| Crystal | Symmetry | System | Method | Calculated maximum gap around the Fermi energy [eV] | Calculated HOMO-LUMO gap [eV] | net spin magnetization integrated over the cell [μ_B] | max. atomic spin moment m_s [μ_B] |
|---|---|---|---|---|---|---|---|
| MgLa2SnO6 | R-3 | Zr substitutional on La (Zr(La)), substitution level 1/6 | DFT-HSE06 | 2.524 | 1.168 | 1 | 0.351 |